Computed values

- amorphous HfO2 surface with an OH density of 6.7 nm⁻², reaction HfCl4 → HfCl3* + Cl* at a full inhibitor layer of butyl(dimethylamino)dimethylsilane (bound by SiMe2(nBu)(NMe2) + H* → SiC6H15* + C2H7N; 2.5 per nm²), less one molecule per cell,, lateral cell area: 1.19 nm²: rev-vdW-DF2//r2SCAN+rVV10 (remark: not checked against measurements; one patch of a glass that a learned potential made) reaction energy (from the separated reactants to the adsorbed products) -0.88 eV